Simulation summary

PBEsol predicts that NbZr3O8 in R-3m (at 7.5 GPa) has a calculated E_gap of 0.0 eV.
PBEsol predicts that Fe2Ni in Cmme has a formation energy from the elements of 0.0 eV per atom.
PBE gives Cs4SnS4 in P-43m (remark: doubtful: it includes the strain energy of another functional's geometry) a formation energy from the elements of -1.0 eV per atom.
PBE+U gives Ca3NdMn4O12 in Pm an a of 5.357 angstrom, a lattice constant b of 7.685 angstrom, a length of lattice vector c of 5.431 angstrom and a β (conventional cell) of 90.00 degrees.
rev-vdW-DF2 predicts that Cr2OSeI2 in Pmm2 has a DOS within ~0.2 eV of EF of 0.440 states/eV per atom, a spin polarization near EF of 96.69 % and a max. atomic spin moment ms of 3.128 μ_B.
LDA gives vanadium dioxide(R) (-3.6% [001] uniaxial strain, lateral dimensions fixed) a DOS within ~0.2 eV of EF of 0.797 states/eV per atom and a max. atomic spin moment ms of 0.001 μ_B.
r2SCAN gives Ba2PbSnO6 in P4/mmm (-1% uniaxial deformation along [110]) an a of 5.940 angstrom, a length of lattice vector c of 4.224 angstrom, a ρ of 7.761 g/cm3, a mean nearest-neighbour distance of 2.250 angstrom, a d_min(Sn–first shell) of 2.037 angstrom and a longest center-to-vertex distance in the Sn coordination polyhedron of 2.112 angstrom.
HSE03 gives ScAlN2 in P3m1 a calculated minimum direct energy gap of 4.237 eV.
LDA predicts that SnGeSi2O8 in C2 (remark: doubtful: it includes the strain energy of another functional's geometry) has a formation energy from the elements of -2.3 eV per atom.
PBEsol predicts that HfTi2SiO8 in P2/m has a volume of 10 Å³ per atom.
LDA gives InGaO3 in R-3 (+3.38% [1-100]/[11-20] shear strain) an electron effective mass of 0.16 m_0.
GW (G₀W₀@LDA) predicts that wurtzite AlAs in P63mc (-3% biaxial strain in the (0001) plane) has a calculated E_gap of 1.9 eV. When unstrained AlAs (cubic, F-43m) is measured, the band gap is 2.16 eV (indirect).
PBE gives SnZr2N4 in Imma a directionally averaged hole effective mass (harmonic mean) of 0.562 m_0.
rigid-ion Morse (force field) gives polar orthorhombic zirconia (+1.6% uniaxial deformation along [001]) an E_strained − E_unstrained of 3.879 meV per atom and a σ (uniaxial, tension positive) of 6.835 GPa.
PBE gives TiMoRu2 in P4/mmm a formation energy from the elements of -0.3 eV per atom.
PBEsol predicts that Pb2ZrTiO6 in I4mm has a volume of 13 Å³ per atom.